With r2SCAN+rVV10, we obtain for Sr<sub>2</sub>SnSb<sub>4</sub> in P-4m2 an avg. Im ε<sub>inter</sub> for λ from 800 to 2500 nm of 9.5.
With DFT-r2SCAN, we obtain for Hf<sub>5</sub>Si<sub>3</sub> in P6<sub>3</sub>/mcm an avg. Im ε<sub>inter</sub> for λ from 800 to 2500 nm of 30.
Calculations on CuAmOS in P4/nmm with DFT-r2SCAN yield an avg. Im ε<sub>inter</sub> for λ from 800 to 2500 nm of 4.2.
With DFT-r2SCAN, we obtain for HfZr5In6 in Immm an avg. Im ε<sub>inter</sub> for λ from 800 to 2500 nm of 17.